Ba8Sr2Ga (space group C2/m) was studied in DFT-r2SCAN, where its largest local spin moment inside an integration sphere equals 0.23 μ_B.
BiIn2Pd2 (space group P4/mbm, #127) was studied in DFT-r2SCAN, where its per-atom electron population of the occupied Pd(4d) states equals 9.4, its occupied Pd 4d band centre relative to E_F equals -3.27 eV, its per-atom electron population of the occupied In(5s) states equals 1.1, its occupied In 5s band centre relative to E_F equals -5.93 eV, its per-atom electron population of the occupied In(5p) states equals 2.0 and its occupied In 5p band centre relative to E_F equals -3.76 eV.
La2CaSbN (space group P4/mmm, #123) was studied in r2SCAN+rVV10, where its principal EFG component V_zz at the Ca site equals -7.80 ×10²¹ V/m², its EFG asymmetry parameter η at the Ca site equals 0.00, its Ca quadrupolar coupling magnitude equals 7.69 MHz, its highest pure quadrupole resonance frequency of calcium equals 1.65 MHz, its principal EFG component V_zz at the La site equals -31.2 ×10²¹ V/m² and its EFG asymmetry parameter η at the La site equals 0.08.
NiIr2Zn4 (space group I4/mmm) was studied in DFT-r2SCAN, where its bare Drude plasma energy equals 4.36 eV, its minimum unscreened plasma energy over polarizations equals 3.48 eV, its energy of the lowest plasmon mode equals 13.51 eV, its quasi-static Q_LSPR (−ε_1/ε_2) at 633 nm equals 0.36, its solar-weighted absorptance of an optically thick sample equals 39 % and its light transmittance τ_v of a 10 nm layer equals 26 %.
RbNi4(PO4)3 (space group Pnnm) was studied in r2SCAN+U, where its net magnetization equals 0.20 Bohr magnetons per atom.
Within DFT-r2SCAN, AuMn5Ti6 (space group Immm, #71) is found to have a plasma energy of 4.58 eV, an rms band velocity at the Fermi level of 3.68 ×10⁵ m/s, a ρ·λ of 10.2 ×10⁻¹⁶ Ω m², a lowest plasma frequency ω_p of 4.34 eV, a plasma frequency along the direction where it is highest of 5.02 eV and a product of resistivity and electron mean free path along the most favourable axis of 8.56 ×10⁻¹⁶ Ω m².
InAg2Sr2 (space group C2/m, #12) was studied in DFT-r2SCAN, where its reflectance (λ = 450 nm) equals 61 %, its reflectance (λ = 550 nm) equals 59 %, its reflectance (λ = 633 nm) equals 64 % and its reflectance (λ = 650 nm) equals 64 %.
Hg2NBr (space group P63/mmc) was studied in r2SCAN+rVV10, where its average Bader volume per Hg atom equals 24.8 Å3, its average Bader volume per N atom equals 11.2 Å3 and its average Bader volume per Br atom equals 41.0 Å3.
Within DFT-r2SCAN, PdCaN (space group P42/mmc, #131) (remark: metallic, and in good metals electrons carry most of the heat) is found to have an electron thermal conductivity k_e at 300 K (WF law) of 120 W/(m·K), a B/G ratio of 2.26, a longitudinal elastic wave velocity (v_l) of 5.58 km/s, a transverse sound velocity of 2.94 km/s, a mean acoustic wave velocity of 3.29 km/s, a Debye temperature θ_D of 384 K and a theoretical minimum κ_L of 0.98 W/(m·K).
Within DFT-r2SCAN, Pd3ZrSr2As4 (space group P-4m2, #115) is found to have a D(E_F) of 0.35 per eV per atom.
Within DFT-r2SCAN, Sr(N3)F (space group P21/m) is found to have an E_f of -1.40 eV per atom.
GaAgSr2N (space group P21/m, #11) was studied in DFT-r2SCAN, where its average imaginary part of the interband relative permittivity (800–2500 nm) equals 16.
Within DFT-r2SCAN, GaIn6 (space group C2/m, #12) is found to have an E_f of 0.03 eV per atom.
PtAcGeO6 (space group P312, #149) was studied in DFT-r2SCAN, where its Fermi-level DOS projected onto Pt 5d orbitals (per eV per Pt atom) equals 0.79, its Fermi-level DOS projected onto Ac 6d orbitals (per eV per Ac atom) equals 0.030, its Fermi-level DOS projected onto Ac 5f orbitals (per eV per Ac atom) equals 0.026, its Fermi-level DOS projected onto Ge 4s orbitals (per eV per Ge atom) equals 0.005, its Fermi-level DOS projected onto Ge 4p orbitals (per eV per Ge atom) equals 0.015 and its Fermi-level DOS projected onto O 2p orbitals (per eV per O atom) equals 0.21.
Within DFT-r2SCAN, Cd4Cu7As (space group Pnnm, #58) is found to have a per-atom electron population of the occupied Cu(3d) states of 9.8, an occupied Cu 3d band centre relative to E_F of -3.19 eV, a per-atom electron population of the occupied Cd(4d) states of 10, an occupied Cd 4d band centre relative to E_F of -9.37 eV, a per-atom electron population of the occupied As(4s) states of 1.8 and an occupied As 4s band centre relative to E_F of -11.88 eV.
Within DFT-r2SCAN, Zn3Hf2Sc (space group P4/mmm, #123) is found to have an imaginary part of the interband dielectric function at 3 eV of 13 and an imaginary part of the interband dielectric function at 5 eV of 7.0.